{"formula": "4Hb-tantalum disulfide", "case": "Sn on the Ta site (site 2 of 2), 1 in 12", "xc": "rVV10", "density of states within about 0.4 eV of the Fermi energy [states/eV per atom]": 0.534}